Task: estimate the rev-vdW-DF2 with HSE06 band edges result for Ag substituting for Hf in monoclinic hafnia (with the pure elements as reservoirs) (remark: not checked against measurements).
Answer: defect formation energy with E$_{F}$ halfway between the VBM and CBM 10.72 eV and preferred defect charge q with the electron chemical potential at mid-gap -2 e

Q: What does RPBE//r2SCAN+rVV10 give for the etch step (*N)2SiF2 + COF2(g) → (*N)SiF3 + *N(COF) (COF2 breaking the Si-N back bond; once the site has reacted with 1 HF; the site also has a dative bond to *NH2) on β-Si$_{3}$N$_{4}$(0001) with a mixed termination of 6.0 NH$_{2}$ nm⁻² and 6.0 NH nm⁻² (1.50 nm² cell) (remark: not checked against measurements; other bonds change too)?
A: The product energy relative to the separated reactants at the best site found is 0.72 eV.

Q: What does B2GP-PLYP-D3(BJ)//ωB97X-D3(BJ) give for the gas-phase dissociative electron attachment e⁻ + SnH3(tBu) → SnH3⁻ + tBu (remark: not checked against measurements)?
A: The thermodynamic energy threshold E$_{thr}$ at 0 K is 0.72 eV.

Task: estimate the BEEF-vdW on rev-vdW-DF2 geometries result for an ordered monolayer of the carboxylic acid C7H6O2 (R-COOH → RCOO* + H*, R = phenyl, H* on a surface anion) on bare Cu2O(111) (3.23 molecules per nm², 1 per cell) (remark: this kind of calculation missed its lab check; such changes were mostly too negative; a non-stoichiometric surface may be more stable; protons moved, so the layer isn't quite the equation's product; includes a rearrangement of the surface).
Answer: work function change upon coating (vacuum level shift, no band bending) -1.73 eV

Q: What does DD-PBE0 on HSE06 geometries give for N substituting for O in zircon-type hafnium orthosilicate (charge +2, spin 1/2, about C1 symmetry, nucleus: Hf with 7 O at 2.01 to 2.46 Å and 1 N at 2.19 Å, 2.19 Å from the atom with the most spin) (remark: a lower, rearranged state exists; the isotropic part lacks core polarization)?
A: The isotropic hyperfine coupling constant of ¹⁷⁷Hf is -12.8 MHz and the axial part (A∥ − A$_{iso}$)/2 of the ¹⁷⁷Hf hyperfine tensor is -0.63 MHz.

Task: estimate the transition-state theory on optB88-vdW//r2SCAN+rVV10 result for the reaction Ru(chd)(CO)3 → Ru(chd)(CO)2* + CO (Ru(chd)(CO)3 = tricarbonyl(1,3-cyclohexadiene)ruthenium) on amorphous SiO$_{2}$ with 4.1 OH/nm² (1.45 nm² cell, gas at 10 Pa) (remark: r2SCAN+rVV10 missed its lab check on sticking probabilities; a lower path may exist; one patch of a glass that a learned potential made; the slab has a lower form; with estimated vibrations).
Answer: k$_{B}$ T² d ln k/dT for the reaction from the adsorbed state at 250 °C 1.73 eV, log10 of the first-order rate constant for reaction of the adsorbed species, in s⁻¹, at 250 °C -1.8, decadic logarithm of the reverse reaction rate constant, k in s⁻¹, at 250 °C 11.7 and log10 of the reaction probability at 250 °C -10.7

Task: estimate the harmonic transition-state theory on RPBE//rev-vdW-DF2 result for TaF$_{3}$* + NH$_{3}$* formation from Ta(NH$_{3}$)F$_{3}$* on the (10$\bar{1}$1) plane of ε-TaN with a terminating N layer.
Answer: log10(k$_{f}$/s⁻¹) at 200 °C 9.1, log10(k$_{f}$/s⁻¹) at 300 °C 9.8, log10(k$_{f}$/s⁻¹) at 400 °C 10.3 and 300 °C reverse rate constant per site at unit coverages, log10(k/s⁻¹) 3.6

Task: estimate the DFT (LDA) result for Ca/Hf co-substituted wurtzite AlN with cation-site fractions of 8.33% Ca and 8.33% Hf ((0001) film at 0% biaxial strain, one quasi-random Al40Ca4Hf4N48 cell) (remark: not checked against measurements).
Answer: a lattice parameter 3.185 Å and c 5.001 Å